Crystal	Symmetry	Functional	Result
Na2TeCl6	R-3	r2SCAN+rVV10	electron density of states mass 9.8 m_e; effective density of conduction states at 300 K 7.8e+20 per cm³; distance to the next conduction band 0.05 eV; hole mass 10 m_e; hole density of states mass 9.4 m_e; effective density of valence states at 300 K 7.3e+20 per cm³
CsTaS3	Pnma	r2SCAN+rVV10	electron density of states mass 2.6 m_e; effective density of conduction states at 300 K 1e+20 per cm³; distance to the next conduction band 0.00 eV; hole mass 2.5 m_e; hole density of states mass 3.9 m_e; effective density of valence states at 300 K 1.9e+20 per cm³
Rb2KUBr8	P2/m	r2SCAN+U	electron density of states mass 10 m_e; effective density of conduction states at 300 K 8.3e+20 per cm³; distance to the next conduction band of its spin 0.00 eV; distance to the conduction bottom of the other spin 0.63 eV; hole mass 5.1 m_e; hole density of states mass 5.9 m_e
MgCd3Te4	P-43m	r2SCAN+rVV10	electron density of states mass 0.13 m_e; effective density of conduction states at 300 K 1.1e+18 per cm³; distance to the next conduction band 1.18 eV; hole mass 0.67 m_e; hole density of states mass 2.1 m_e; effective density of valence states at 300 K 7.4e+19 per cm³
SrAgTeI	R-3m	r2SCAN+rVV10	electron density of states mass 0.32 m_e; effective density of conduction states at 300 K 4.6e+18 per cm³; distance to the next conduction band 0.07 eV; hole mass 1.2 m_e; hole density of states mass 2.3 m_e; effective density of valence states at 300 K 8.8e+19 per cm³
Zn(HF)2(AsF6)2	P-1	r2SCAN+rVV10	electron density of states mass 0.81 m_e; effective density of conduction states at 300 K 1.8e+19 per cm³; distance to the next conduction band 1.25 eV; hole mass 10 m_e; hole density of states mass 11 m_e; effective density of valence states at 300 K 9.4e+20 per cm³
skutterudite Sn3Ir2Te3	-	r2SCAN+rVV10	electron density of states mass 0.58 m_e; effective density of conduction states at 300 K 1.1e+19 per cm³; distance to the next conduction band 0.00 eV; hole mass 0.14 m_e; hole density of states mass 0.13 m_e; effective density of valence states at 300 K 1.1e+18 per cm³
RbCuH2	Fddd	r2SCAN	electron density of states mass 0.74 m_e; effective density of conduction states at 300 K 1.6e+19 per cm³; distance to the next conduction band 0.84 eV; hole mass 1.3 m_e; hole density of states mass 3.2 m_e; effective density of valence states at 300 K 1.4e+20 per cm³
Ba2LaSbO6	Fm-3m	r2SCAN	electron density of states mass 1.0 m_e; effective density of conduction states at 300 K 2.7e+19 per cm³; distance to the next conduction band 0.00 eV; hole mass 2.5 m_e; hole density of states mass 8.4 m_e; effective density of valence states at 300 K 6.1e+20 per cm³
BaLa3Ni2O8	Amm2	r2SCAN+U	electron density of states mass 1.6 m_e; effective density of conduction states at 300 K 5.1e+19 per cm³; distance to the next conduction band of its spin 3.09 eV; distance to the conduction bottom of the other spin 1.57 eV; hole mass 0.68 m_e; hole density of states mass 1.9 m_e
Ca3Sn2S7	P6_3	r2SCAN+rVV10	electron density of states mass 6.5 m_e; effective density of conduction states at 300 K 4.1e+20 per cm³; distance to the next conduction band 0.98 eV; hole mass 4.2 m_e; hole density of states mass 7.5 m_e; effective density of valence states at 300 K 5.2e+20 per cm³
K2BaCr2O8	R-3m	r2SCAN	electron density of states mass 7.9 m_e; effective density of conduction states at 300 K 5.5e+20 per cm³; distance to the next conduction band 0.11 eV; hole mass 3.6 m_e; hole density of states mass 4.9 m_e; effective density of valence states at 300 K 2.7e+20 per cm³